Computed values

[vdW-DF2] spinel ZnGa2O4 (space group Fd-3m): elastic constant C33 = 207 GPa, elastic constant C44 = 102 GPa, elastic constant C66 = 102 GPa
[revTPSS] C40 CrSi2: formation energy = -0.5 eV per atom [observed: formation enthalpy -24 kcal/mol (C40)]